Computed values

When BiMgSbF₁₂ in P1 (+3% biaxial strain in (001), no Poisson relaxation) is calculated with HSE06+D3(BJ), the lowest optical phonon frequency at Γ (imaginary shown as negative) is 62.48 1/cm.
When YAu4Sn in P6/mmm is calculated with hybrid DFT (HSE06), the lowest optical phonon frequency at Γ (imaginary shown as negative) is 23.77 1/cm.